PtNiSi2 (space group Pmn2_1) | PET-OMat-S (machine-learned potential) | enthalpy of formation -0.55 eV/atom
ordered Si0.375Ge0.625 (space group P1) | optB86b-vdW | DOS within ~0.4 eV of EF 0.169 states/eV per atom
Mn3NiF8 (space group P2/m), neutral Mn vacancy (site 2 of 2), 24-atom cell | DFT (PBEsol) | total spin magnetic moment of the cell 11 μB | maximum atom-resolved spin moment 4.210 μB
PtS2 (space group P-3m1), 2D slab, 2-layer | DFT (PBE) | VBM depth below vacuum 5.51 eV
(100)-oriented RuPdGe2 surface (space group P2_1), film thickness 14.5 Å | SevenNet-0 (machine-learned potential) | surface formation energy 0.68 J/m2
zinc-blende Sn0.5Si0.5 | DFT (PBEsol) | a 5.992 angstrom
(100)-oriented HfThSi2O8 surface (space group I-4m2), film thickness 3.4 Å | r2SCAN meta-GGA | mean NN distance 1.714 angstrom | z_max − z_min of the slab's atomic positions 2.501 angstrom | shortest nearest-neighbor distance 1.624 angstrom
(100)-oriented AgCuAs2S2 surface (space group Pmn2_1), film thickness 5.7 Å | DFT (PBEsol) | mean NN distance 2.247 angstrom | z_max − z_min of the slab's atomic positions 4.287 angstrom | shortest nearest-neighbor distance 2.160 angstrom
HfSeTe, P_{Se} in a sheet, 12.5% P-doped, at an in-plane biaxial strain of +2.4% | PW91 | WF 5.49 eV
ZrN (space group P6_3/mmc) | WC (remark: doubtful) | mean carrier speed at the Fermi energy 4.717 10⁵ m/s
TaSiC2 (space group R3m), neutral Si_{Ta}, calculated in a cell of 28 atoms | AM05 (remark: doubtful: the average over energy may be far from the value at the Fermi level itself, and can even change the other way) | DOS within ~0.4 eV of EF 0.328 states/eV per atom
ordered Ga0.6Al0.4As0.8Sb0.2 (space group Imm2), neutral Ga_{Al} (next to 2 As and 2 Sb), calculated in a cell of 30 atoms | r2SCAN meta-GGA | computed largest energy gap near the Fermi level 0.726 eV | computed energy separation between the highest filled and lowest empty states 0.726 eV
zinc-blende GaP (space group F-43m), neutral P vacancy, 32-atom cell | AM05 (remark: doubtful) | total spin magnetic moment of the cell 0.332 μB | maximum atom-resolved spin moment 0.026 μB
ordered Hf0.5Zr0.5Br3.5Cl0.5 (space group P1) | PBE+D3(BJ) | ρ 4.521 g/cm³ | mean NN distance 2.527 angstrom | a 6.451 angstrom | unit-cell parameter b 6.619 angstrom | cell parameter along the c axis 7.811 angstrom | ⟨dNN⟩ for Cl 2.480 angstrom
ordered GaSe0.625S0.375 (space group Cm), 2D slab, 2-layer | PBE+D3(BJ) | cleaving energy 0.30 J/m2
(100)-oriented ordered Hf0.5Ti0.5O2 surface (space group C2/m), film thickness 6.0 Å | r2SCAN meta-GGA | computed minimum direct energy gap 4.199 eV
Ga5AlN6 (space group P31m) | PBE0@PBE | computed minimum direct energy gap 3.996 eV
GeSSe, 2D slab | HSE06@PBE (remark: doubtful) | CBM depth below vacuum 5.39 eV
demicheleite-(I) (BiSI), (010) face, film thickness 6.2 Å | LAK | VBM depth below vacuum 5.80 eV [experiment: BiSI (Pnma): ionisation energy 6.1 eV (approximate, BiOI contamination on sample surface)]
wurtzite AlP (space group P63mc), (10-10) surface, 10.0 Å film | HSE06@PBE | CBM depth below vacuum 3.60 eV
(110)-oriented CaC2-type LaC2 surface, film thickness 16.5 Å | optB88-vdW | DOS within ~0.2 eV of EF 0.338 states/eV per atom
(11-20)-oriented SrAgAs surface (space group P6_3/mmc), film thickness 4.4 Å | DFT-LDA | surface formation energy 0.99 J/m2
(100)-oriented ordered Hf0.5Zr0.5N surface (space group Pmmn), film thickness 6.3 Å | DFT (PBE) | WF 3.74 eV
Ga2AlAs3 (space group Imm2), (100) surface, 8.0 Å film | HSE06@PBE | VBM depth below vacuum 5.49 eV
(11-20)-oriented ordered Ga0.4Al0.6As0.6Sb0.4 surface (space group R3m), film thickness 6.2 Å | DFT (PBE) | VBM depth below vacuum 5.00 eV
(11-20)-oriented ordered Sr0.5Ca0.5F2 surface (space group R-3m), film thickness 4.0 Å | HSE06@PBE | computed minimum direct energy gap 7.908 eV
GeSi2N4 (space group Pm), neutral V_{Si} (site 1 of 4), calculated in a cell of 28 atoms | DFT (PBEsol) | average nearest-neighbor outward relaxation at the defect site 0.127 angstrom | displacement d_max of the most displaced host atom 0.198 angstrom
TiRuGe (space group P4/nmm) | DFT (PBEsol) | a 3.944 angstrom | cell parameter along the c axis 6.066 angstrom | ρ 7.800 g/cm³ | mean NN distance 2.579 angstrom | shortest nearest-neighbor distance 2.550 angstrom
Co8IrAg2Cu (space group Pm) | DFT (PBEsol) | DOS within ~0.4 eV of EF 1.012 states/eV per atom | spin polarization ratio near the Fermi energy -48.12 % | maximum atom-resolved spin moment 1.759 μB | alloy formation enthalpy from the Pm parent compounds Co9Ag2Cu and Ir9Ag2Cu 1.718 meV per atom
Sc3HfZr2FeTe2 (space group Pm) | MACE-MPA-0 (machine-learned potential) | enthalpy of formation -0.58 eV/atom
Cu, (001)-oriented slab, thickness ~7 Å, Sn replacing the outermost Cu atoms | DFT (PBEsol) | mean NN distance 2.530 angstrom | height difference Δz between the highest and lowest atoms 6.381 angstrom | substituent–host nearest-neighbor distance in the film 2.906 angstrom
WTe2, P_{Te} in a sheet, 1 out of 24 | DFT (PBE) (remark: doubtful: the moment doesn't fit the electron count, so bands are partly filled on this k-mesh) | total spin magnetic moment of the cell 0.847 μB | maximum atom-resolved spin moment 0.233 μB